crystal, space group, theory, modulus of elasticity in shear [GPa], elastic modulus [GPa], Poisson's ratio σ, mass density [g/cm³], bulk modulus B [GPa], elastic anisotropy (universal index)
Ga3Pt4SnY2, P-4m2, DFT-r2SCAN, 41.5, 113, 0.37, 11.3, 140, 0.55
K2PaSe4Tl, P2/m, r2SCAN+rVV10, 17.7, 44.4, 0.26, 5.50, 29.9, 0.59
PtAu3, R-3m, DFT-r2SCAN, 31.7, 89.8, 0.42, 19.3, 180, 1.3
AgSn3Te4, I4/mmm, r2SCAN+rVV10, 22.7, 59.3, 0.31, 6.87, 51.8, 2.0
Ba2Si (dibarium silicide), Pnma, DFT-r2SCAN, 12.8, 32.6, 0.28, 4.34, 24.0, 0.31
NaO4Pd3, Pm-3n, DFT-r2SCAN, 61.5, 166, 0.35, 7.42, 187, 0.36
C12H24Cl2CuMn2N4O8, P-1, r2SCAN+rVV10, 9.5, 24.5, 0.29, 1.97, 18.5, 0.98
Ge6NbV2, C222, DFT-r2SCAN, 112, 268, 0.19, 7.71, 145, 0.04